First-principles data

Q: What does HSE give for a B atom occupying a C lattice site (B_C) in AlTi3C2 (P63/mmc, hexagonal) (1 in every 16 substituted)?
A: The substitution energy is 1.46 eV.

Task: estimate the GGA-PBEsol result for CaO (P63/mmc, hexagonal).
Answer: theoretical smallest direct gap 3.136 eV
Experiment gives CaO (phase not stated) a smallest direct gap of 6.88 eV (2 K, at X).

Q: What does r²SCAN+rVV10 give for the (110) surface of CrMnAl2 (P4mm) (4.1 Å film)?
A: The density of states within about 0.2 eV of the Fermi level is 0.673 states/eV per atom, the spin polarisation near the Fermi level is -23.72 % and the largest spin moment on one atom is 3.699 μB.

Task: estimate the r²SCAN result for the VAlO4 (110) surface (Cmcm, orthorhombic) (9.1 Å thin film).
Answer: ionization energy 8.06 eV

Task: estimate the HSE result for a neutral F-site vacancy (V_F) (site 2 of 2) in a sheet of ReOF2 (32-atom supercell, elemental reference states) (remark: doubtful: it includes the strain energy of another functional's geometry).
Answer: defect formation energy 3.39 eV

Q: What does HSE give for a neutral Cd-site vacancy (V_Cd) (site 2 of 3) in CdS (R3m, rhombohedral) (S-rich environment, 24 atoms per supercell) (remark: doubtful: it includes the strain energy of another functional's geometry)?
A: The defect formation energy is 3.41 eV.

Task: estimate the r²SCAN+D3(BJ)-ATM result for a W atom occupying a Nb lattice site (W_Nb) in Au2Nb (I4/mmm, tetragonal) (1 in every 9 substituted).
Answer: density of states within about 0.4 eV of the Fermi level 0.629 states/eV per atom

Q: What does Stillinger-Weber (force field) give for ordered Cd0.75Hg0.25Se0.25S0.75 (Amm2, orthorhombic)?
A: The transverse speed of sound in a polycrystal is 2.440 km/s and the elastic Debye temperature is 273.9 K.